Formula & System & Method & Ground-state partial charge on Mo from Bader analysis [e] & net Bader charge of the core-ionized molybdenum atom, core-hole charge included [e] & Range of initial-state Mo 3d5/2 core-level shifts among like atoms (max − min) [eV] \\
\hline
adsorbate-free Mo (110) facet & surface Mo atom (bonded to 10 Mo, and to O and C of the adsorbate; level with the adsorbate-free surface's top heavy atom; one of 3 alike) beside intact adsorbed tricarbonyl(1,3-cyclohexadiene)ruthenium, surface concentration Γ = 0.89 nm⁻² & r2SCAN on r2SCAN+rVV10 geometries & 0.30 & -0.15 & 0.07 \\